Calculated properties

When substitutional N on an O site near the amorphous HfO₂/amorphous SiO₂ interface (1.3 Å into the amorphous HfO2 from interface 1, at a site bonded to 3 Hf) is calculated with HSE06 hybrid DFT (remark: one site in one model; a metastable level; this method missed its lab check), the transition level above valence band of amorphous HfO2 (0/-1) is 1.95 eV, the transition level below conduction band of amorphous HfO2 (0/-1) is 3.60 eV, the transition level above valence band of amorphous SiO2 (0/-1) is 2.77 eV and the transition level below conduction band of amorphous SiO2 (0/-1) is 4.70 eV.
We ran HISS on O vacancy near the amorphous HfO₂/amorphous Al₂O₃ interface (0.9 Å into the amorphous Al2O3 from interface 1) (remark: one site in one model; a metastable level in HSE06; a lower structure may be missing; the same calculation in HSE06 missed its lab check) and found that its transition level above valence band of amorphous HfO2 (+2/+1) is 4.61 eV.